Calculated properties

| formula | space group | theory | remark | net magnetization [μB/atom] |
|---|---|---|---|---|
| CaSiN2 | Pna21 | DFT (r2SCAN) | - | 0.0 |
| In4SeS3 | Cc | r²SCAN+rVV10 | - | 0.0 |
| AgBi4Te2 | P3m1 | r²SCAN+rVV10 | - | 0.0 |
| Ag6PbBr8 | Fm-3m | r²SCAN+rVV10 | - | 0.0 |
| LaRhSi | #198 | DFT (r2SCAN) | - | 0.0 |
| LiSrVO4 | #82 | DFT (r2SCAN) | - | 0.0 |
| VO2 | P4/nmm | r²SCAN+U | - | 0.0 |
| PbSnGe2Te4 | #8 | r²SCAN+rVV10 | - | 0.0 |
| InGa5N6 | #157 | hybrid DFT (HSE06) | - | 0.0 |
| NbTeI | #160 | r²SCAN+rVV10 | - | 0.0 |
| TbB3O6 | C2 | DFT (r2SCAN) | 4f moments left out | 0.0 |
| CrTiO2N | #9 | DFT (r2SCAN) | - | 0.0 |